Computed values

Crystal  Functional  Remark  k_hop per path along the easiest direction (T = 25 °C) [s⁻¹]  k_hop per path along the easiest direction (T = 100 °C) [s⁻¹]  k_hop per path along the easiest direction (T = 250 °C) [s⁻¹]  k_hop per path along the easiest direction (T = 400 °C) [s⁻¹]
Co monomer on Mo(110) with a quarter of the first-layer atoms replaced by Pt  transition-state theory on PBEsol with r2SCAN+rVV10's prefactor  not checked against measurements; functionals disagree on its spin; the added element's arrangement is assumed  0.10  59  84000  4.7e+06